Computed values

[MACE-MPA-0 (machine-learned potential)] InBP2 (P-4m2): shear modulus (Hill average) = 22.87 GPa, Young's modulus (Hill average) = 62.69 GPa, elastic constant C11 = 121.7 GPa, elastic constant C12 = 32.67 GPa, elastic constant C13 = 75.90 GPa, elastic constant C33 = 143.5 GPa
[PBEsol+D3] Sr₂GeO₂S₂ (C2/m, No. 12): shear modulus (Hill average) = 39.29 GPa, Young's modulus (Hill average) = 99.90 GPa, Poisson's ratio (Hill average) = 0.271, longitudinal speed of sound in a polycrystal = 5.254 km/s, transverse speed of sound in a polycrystal = 2.943 km/s
[MACE-MPA-0 (machine-learned potential)] RuMo₂Ti₂ (I4/mmm, No. 139): shear modulus (Hill average) = 84.63 GPa, Young's modulus (Hill average) = 225.7 GPa, elastic constant C11 = 410.5 GPa, elastic constant C12 = 126.8 GPa, elastic constant C13 = 131.4 GPa, elastic constant C33 = 429.4 GPa
[DFT-PBEsol] Li2GeF6 (R3): shear modulus (Hill average) = 21.94 GPa, Young's modulus (Hill average) = 55.57 GPa, elastic constant C11 = 86.83 GPa, elastic constant C12 = 28.23 GPa, elastic constant C13 = 18.08 GPa
[MACE-MPA-0 (machine-learned potential)] NbW8 (I4/mmm): shear modulus (Hill average) = 144.0 GPa, Young's modulus (Hill average) = 380.0 GPa, elastic constant C11 = 577.5 GPa, elastic constant C12 = 238.6 GPa, elastic constant C13 = 237.6 GPa, elastic constant C33 = 576.1 GPa
[MEAM (force field)] CoCr₅ (Cmmm, No. 65): shear modulus (Hill average) = 78.18 GPa, Young's modulus (Hill average) = 206.0 GPa, Poisson's ratio (Hill average) = 0.318, longitudinal speed of sound in a polycrystal = 6.211 km/s, transverse speed of sound in a polycrystal = 3.210 km/s, elastic Debye temperature = 472.2 K
[MACE-MPA-0 (machine-learned potential)] NdSb2O4Cl (P4/mmm): shear modulus (Hill average) = 19.93 GPa, Young's modulus (Hill average) = 55.04 GPa, elastic constant C11 = 165.2 GPa, elastic constant C12 = 89.92 GPa, elastic constant C13 = 35.79 GPa, elastic constant C33 = 92.45 GPa
[PET-OMat-S (machine-learned potential)] Co₄Pd₃Pt (I4/mmm, No. 139): shear modulus (Hill average) = 82.59 GPa, Young's modulus (Hill average) = 210.2 GPa, elastic constant C11 = 228.7 GPa, elastic constant C12 = 134.9 GPa, elastic constant C13 = 111.7 GPa, elastic constant C33 = 215.8 GPa
[PET-OMat-S (machine-learned potential)] Zr3Ga4 (Immm): shear modulus (Hill average) = 59.17 GPa, Young's modulus (Hill average) = 149.5 GPa, Poisson's ratio (Hill average) = 0.264, longitudinal speed of sound in a polycrystal = 5.170 km/s, transverse speed of sound in a polycrystal = 2.929 km/s, elastic Debye temperature = 363.4 K
[PET-OMat-S (machine-learned potential)] Eu₂Zn₂GeSn (P6̄m2, No. 187): shear modulus (Hill average) = 27.18 GPa, Young's modulus (Hill average) = 66.26 GPa, elastic constant C11 = 106.5 GPa, elastic constant C12 = 23.74 GPa, elastic constant C13 = 31.56 GPa, elastic constant C33 = 32.00 GPa
[SevenNet-0 (machine-learned potential)] CuFe3Ni3 (R3m): shear modulus (Hill average) = 40.65 GPa, Young's modulus (Hill average) = 111.9 GPa, elastic constant C11 = 230.6 GPa, elastic constant C12 = 105.3 GPa, elastic constant C13 = 88.10 GPa, elastic constant C33 = 345.7 GPa
[PET-OMat-S (machine-learned potential)] In₃MgEu₄ (R3̄m, No. 166): shear modulus (Hill average) = 15.54 GPa, Young's modulus (Hill average) = 39.89 GPa, elastic constant C11 = 63.50 GPa, elastic constant C12 = 18.59 GPa, elastic constant C13 = 9.67 GPa, elastic constant C33 = 73.48 GPa